Within r2SCAN on HSE06 geometries, Cl on C's site next to Mg on Si's site in 4H-SiC (P63mc) (4H polytype, charge 0, spin 1/2, on the hexagonal site of C and the quasi-cubic site of Si, about C1 symmetry, nucleus: Si with 3 C at 1.83 Å, 1 Cl at 2.47 Å and 3 Si at 2.61 to 2.64 Å, with the most spin) (remark: the isotropic part lacks core polarization) is found to have a Si-29 contact hyperfine constant of -130 MHz and a ²⁹Si dipolar hyperfine coupling T (A∥ = a_iso + 2T) of -46.3 MHz.